Simulation summary

Formula  Case  Method  Remark  Binding energy of the Mo 3d5/2 photoemission line (zero at the Fermi level, calibrated using one measured line) [eV]  Binding energy offset of the molybdenum 3d5/2 photoemission peak from the substrate's own peak [eV]
uncovered (110) face of molybdenum  surface Mo atom (bonded to 10 Mo, and to Al of the adsorbate; 0.1 Å below the adsorbate-free surface's top heavy atom) beside the adsorbed product of the step AlHMe2 → AlMe2* + H*, adsorbate coverage of 0.89 per nm²  PBEsol ΔSCF on r2SCAN+rVV10 geometries  its lab check passed, but had no case like this; the product may have lower forms  227.48  -0.41